Simulation summary

DFT-HSE06 predicts that Aurivillius-phase barium bismuth tantalate (space group No. 139) has a calculated VBM–CBM gap of 3.5 eV.